* C8H7Cl4N2O2 [P2_1/m], at 4.5 gigapascals: vdW-DF3-opt2 density of states within about 0.4 eV of the Fermi level 0.037 states/eV per atom
* Mo4Se6TeS [P1]: r2SCAN+D3(BJ)-ATM density of states within about 0.4 eV of the Fermi level 0.252 states/eV per atom
* Bi4Pt3La3 [I-43d]: PBEsol density of states within about 0.4 eV of the Fermi level 0.791 states/eV per atom
* Bi2SbSe4 [Imma], with the lattice vectors of Bi2SbTe4: r2SCAN density of states within about 0.4 eV of the Fermi level 0.418 states/eV per atom
* Co8TiY3 [R3m], at 5 gigapascals: PBEsol (remark: doubtful: the average over energy may be far from the value at the Fermi level itself, and can even change the other way) density of states within about 0.4 eV of the Fermi level 1.319 states/eV per atom
* RuTiZrSr3O9 [Amm2]: PBEsol density of states within about 0.4 eV of the Fermi level 0.224 states/eV per atom, spin polarisation near the Fermi level -11.93 %, largest spin moment on one atom 0.917 μB
* CuZn3Au12 [Im-3m], biaxial ε∥ = +2.4%, (001) plane: r2SCAN (remark: doubtful: the k-mesh, or the interpolation on it, may be too coarse) density of states within about 0.4 eV of the Fermi level 0.307 states/eV per atom
* NbHfS4 [P-3m1], with the lattice vectors of HfNbSe4: HSE06 density of states within about 0.4 eV of the Fermi level 0.325 states/eV per atom
* Sn2CaBa3O9 [P-3m1], biaxial ε∥ = -1%, (10-10) plane: PBEsol density of states within about 0.4 eV of the Fermi level 0.821 states/eV per atom, energy relative to the unstrained cell 1.880 meV/atom, mean in-plane stress, positive in tension -1.799 GPa
* NbHfCS [P-6m2]: r2SCAN density of states within about 0.4 eV of the Fermi level 0.323 states/eV per atom
* Nb9S8 [P1]: PBEsol density of states within about 0.4 eV of the Fermi level 0.449 states/eV per atom
* Ga4AgCu3Pt8 [Immm], at 5 gigapascals: LDA (VWN) density of states within about 0.4 eV of the Fermi level 0.258 states/eV per atom